{"formula": "Ca3P", "sg": "P21/m", "xc": "r2SCAN+rVV10", "elastic constant (C44) [GPa]": 19.6, "elastic constant (C55) [GPa]": 16.1, "elastic constant (C66) [GPa]": 9.0, "elastic constant (C15) [GPa]": 1.2, "elastic constant (C25) [GPa]": -3.2, "elastic constant (C35) [GPa]": 4.2}
{"formula": "InMgAg2Te4", "sg": "I-4", "xc": "r2SCAN+rVV10", "elastic constant (C16) [GPa]": 0.4}
{"formula": "AlCo2B2", "sg": "Cmmm", "xc": "DFT-r2SCAN", "elastic constant (C44) [GPa]": 128, "elastic constant (C55) [GPa]": 175, "elastic constant (C66) [GPa]": 106}
{"formula": "Se2S", "sg": "C2", "xc": "r2SCAN+rVV10", "elastic constant (C46) [GPa]": 5.6}